Formula; Symmetry; Method; Spectral width of the hyperbolic regime [eV]; Average interband dielectric loss factor ε″ over the 800–2500 nm band
Ag5Ga3; Immm; r²SCAN; 0.00; 53
CoCu2Al3; P4/mmm; r²SCAN; 0.00; 19
Ba2CaPt2; Immm; r²SCAN; 0.00; 18
FeCo2; I4/mmm; r²SCAN; 0.00; 19
Mg13Ir; C2/m; r²SCAN; 0.00; 65
BaCuSb2; P4/nmm; r2SCAN+rVV10; 0.92; 11
SrMg3In; P21/m; r²SCAN; 0.00; 36
Sr2Pd4AuSb3; P-4m2; r²SCAN; 0.00; 23
Ca2Au4Ga3Al; P-4m2; r²SCAN; 0.00; 42
LaAu3Zn4; P4/mmm; r²SCAN; 0.00; 52
Ba2Pt2In3Sn; Cm; r²SCAN; 0.00; 28
Mg2Cu5Zn; P4/mmm; r²SCAN; 0.00; 11
Mg2Ag3Ga; Cmmm; r²SCAN; 0.00; 40
La3NiPt2Zn3; P-62m; r²SCAN; 0.00; 42
SrCu9Ge4; I4/mcm; r²SCAN; 0.00; 44
YSc2MgAu4; R-3m; r²SCAN; 0.00; 50
PrPt4B; P6/mmm; r²SCAN; 0.00; 39
Sc2ZrPt2; P4/mbm; r²SCAN; 0.00; 45
DyNiIn2; Cmcm; r²SCAN; 0.00; 29
YCuBC; P4/nmm; r²SCAN; 0.16; 15
Rh6AuZn5; Immm; r²SCAN; 0.00; 41
Ca3YRh8; R3m; r²SCAN; 0.00; 51
Ta4GeC2Sb; P-6m2; r²SCAN; 0.00; 31
Th2Tl; I4/mcm; r²SCAN; 0.00; 55
Ca2Ir5InSi2; P4/mbm; r²SCAN; 0.00; 38
Y2Cu4Zn5; Immm; r²SCAN; 0.00; 50
NaCaNi; P-3m1; r²SCAN; 0.00; 16
Ti3Ni12Sn; P4/mmm; r²SCAN; 0.00; 45
Ni8AlAs2; Immm; r²SCAN; 0.00; 50
Ca3Zr2NbN6; C2/m; r²SCAN; 0.00; 0.62
Sc4RhAl3; P4/mmm; r²SCAN; 0.00; 21
Ta6Mo; I4/mmm; r²SCAN; 0.00; 19